Simulation summary

corundum (Al2O3), substitutional vanadium on the aluminum site, defect conc. 1E20/cm3, q = -1, 3 unpaired e⁻, directional avg., excl. free-carrier scattering
functional: HSE06 (partly with r2SCAN force constants) + T-matrix and Boltzmann transport
remark: the same calculation in r2SCAN missed its lab check on dopants that give free carriers; leaves out scattering by the defect's spin or reorientation
lattice thermal conductivity at 300 K (with only the defect's mass change): 35.2 W/(m K)